Simulation summary

1. silicon in Fd-3m, interstitial C at the full screw dislocation core, Burgers vector 1/2⟨110⟩, line along ⟨110⟩, core structure: glide set, reconstructed with a double period, one defect per 15.4 Å of line: r²SCAN (remark: this method missed its lab check) binding energy to the dislocation (positive if they attract, Fermi level 0.21 eV above the valence band) 2.17 eV, binding energy to the dislocation (positive if they attract, Fermi level 0.57 eV above the valence band) 2.17 eV
2. gallium arsenide in F-43m, zinc interstitial at the Ga-core 30-degree Shockley partial, Burgers vector 1/6⟨112⟩, line along ⟨110⟩, glide plane (111), core structure: glide set, with its core atoms paired along the line, one defect per 16.0 Å of line: dielectric-dependent r2SCAN hybrid on r2SCAN geometries (remark: the same calculation in r2SCAN missed its lab check in Si; the core shifts or is rebuilt, so it depends on the defects' spacing; includes the potential of a charged line, which depends on the cell) binding energy to the dislocation (positive if they attract, charge +2) 1.37 eV
3. SiC in P63mc, B on C's site at the Si core of the basal 90° Shockley partial, 4H polytype, Burgers vector 1/3⟨1-100⟩, line along ⟨11-20⟩, glide plane (0001), core structure: glide set, with the single-period reconstruction, one defect per 12.3 Å of line: HSE06 on r2SCAN geometries (remark: the same calculation in r2SCAN missed its lab check in Si) binding energy to the dislocation (positive if they attract, charge -1) 0.97 eV, binding energy to the dislocation (positive if they attract, charge +1) 3.46 eV, binding energy to the dislocation (positive if they attract, charge 0) 1.87 eV
4. gallium nitride in P63mc, Sn replacing Ga at a screw-type threading dislocation with a c-type Burgers vector, Burgers vector [0001], line along [0001], lowest core structure found, one defect per 10.4 Å of line: HSE06 on r2SCAN geometries (remark: the same calculation in r2SCAN missed its lab check in Si) binding energy to the dislocation (positive if they attract, Fermi level 1.36 eV above the valence band) 0.50 eV, binding energy to the dislocation (positive if they attract, Fermi level 3.07 eV above the valence band) 1.65 eV